First-principles data

With r2SCAN, we obtain for AlMo$_4$N$_5$ (Cmcm) a magnetic moment of 0.00 μB per atom.

Calculations on Mn$_2$InTiTe$_5$ (Cmcm) with r2SCAN+rVV10 yield a heat of formation of -0.52 eV per atom.

With r2SCAN, we obtain for V$_5$B$_6$ (Cmmm) a volume of 8.6 Å^3/atom.

Calculations on Mn2CoNiAs2 (R3m) with r2SCAN yield a volume of 14.4 Å^3/atom.

Calculations on LaNbS$_4$ (Pc) with r2SCAN+rVV10 yield a crystallographic density D$_x$ of 4.88 g/cm3, a signed distance to the hull of all other phases (positive above) of 107 meV atom⁻¹ and a cohesive energy of 5.48 eV per atom.

Calculations on Na$_2$AlIO$_6$ (Fm$\bar{3}$m) with r2SCAN+rVV10 yield a calculated minimum direct energy gap of 1.40 eV.

Calculations on ScTa$_6$Ge (Pmma) with r2SCAN yield a crystallographic density D$_x$ of 13.56 g/cm3 and a signed distance to the hull of all other phases (positive above) of 42 meV atom⁻¹.

Calculations on MgScHfTiO6 (R3) with r2SCAN yield a signed distance to the hull of all other phases (positive above) of 64 meV atom⁻¹ and a cohesive energy of 6.81 eV per atom.

With r2SCAN, we obtain for ZnTiN$_2$ (P4/nmm) a heat of formation of -1.03 eV per atom.

With PBEsol+DMFT at 600 K with a fixed double counting, paramagnetic, we obtain for MgFe$_3$Cu$_2$Al$_4$ (P4/mmm) (double counting: fixed, bands: pbesol, kelvin: 600) a DMFT gap in the paramagnetic phase of 0.0 eV, a DMFT mass renormalization of 1.82, a DMFT Sommerfeld coefficient per mole of formula units of 43.5 mJ/(mol K²), a largest long-lived local moment along one axis in paramagnetic DMFT of 0.97 μ_B and a max. local √⟨m_z²⟩ (DMFT) of 1.88 μ_B.

With r2SCAN, we obtain for Nb$_4$GaC$_3$ (P6$_3$/mmc) a heat of formation of -0.66 eV per atom.

With r2SCAN+rVV10, we obtain for CrTi$_3$Se$_6$S$_2$ (C2/m) (orbitals: Cr S Se Ti) a monolayer ionization potential of 5.98 eV, a vacuum-level shift from one side of a freestanding layer to the other of 0.00 eV, a calculated bandgap difference ΔE$_g$ (isolated layer minus bulk crystal) of 0.00 eV, a net sheet magnetisation of a free-standing layer of 6.6 μB per nm² and an exfoliation energy of 21.4 meV/Å².

With HSE06, we obtain for RbKS$_2$ (P$\bar{6}$2m) a calculated minimum direct energy gap of 2.93 eV and a calculated electronic band gap E$_g$ with SOC included of 2.56 eV.

Calculations on Y$_3$ScO$_6$ (Ia$\bar{3}$) with r2SCAN yield a crystallographic density D$_x$ of 4.79 g/cm3, a signed distance to the hull of all other phases (positive above) of 29 meV atom⁻¹ and a cohesive energy of 7.19 eV per atom.

Calculations on the (301) surface of Fe5Al4 (I4/mmm) with r2SCAN yield an electron work function of 4.62 eV.

With r2SCAN, we obtain for Nb$_5$VS$_8$ (Pmna) an incompressibility of 108 GPa.